SiGe (space group I-4m2), 3 + 3 superlattice; Tersoff (force field); bulk modulus: 86 GPa
trigonal Ba2Ag2BiAs (barium silver bismuth arsenide) (space group P-3m1, trigonal), 2 + 2 superlattice; DFT-PBEsol; bulk modulus: 45 GPa
rhombohedral Cd2Zn2TeSe2S (space group R3m, rhombohedral), 1 + 1 superlattice; Stillinger-Weber (force field); bulk modulus: 67 GPa
tetragonal intermetallic Ti2CoCu (space group P4/nmm, tetragonal); PET-OMat-S (machine-learned potential); bulk modulus: 139 GPa
tetragonal SrLaPd4Ge4 (strontium lanthanum palladium germanide) (space group P4/mmm, tetragonal), 1 + 1 superlattice; PET-OMat-S (machine-learned potential); bulk modulus: 84 GPa
orthorhombic ordered NbAs0.5P0.5 (space group Pmn2_1, orthorhombic), 2 + 2 superlattice; MACE-MPA-0 (machine-learned potential); bulk modulus: 194 GPa
orthorhombic MnFeW2Si4 (manganese iron tungsten silicide) (space group Pmm2, orthorhombic), 1 + 1 superlattice; MACE-MPA-0 (machine-learned potential); bulk modulus: 151 GPa
tetragonal SrCaFe2O4 (strontium calcium iron oxide) (space group P4/mmm, tetragonal), 1 + 1 superlattice; PET-OMat-S (machine-learned potential); bulk modulus: 97 GPa
AlSb (aluminum antimonide); DFT-PBE; bulk modulus: 49 GPa [experiment: bulk modulus 58.2 GPa (zincblende)]
hexagonal Ti4Ta2AlCrC4 (space group P-6m2, hexagonal), 1 + 1 superlattice; PET-OMat-S (machine-learned potential); bulk modulus: 200 GPa
hexagonal TaNbCN (space group P-6m2, hexagonal), 2 + 2 superlattice; PET-MAD-S 1.6 (machine-learned potential); bulk modulus: 256 GPa
PdPtAu2 (space group P-6m2), 1 + 1 superlattice; EAM (force field); bulk modulus: 190 GPa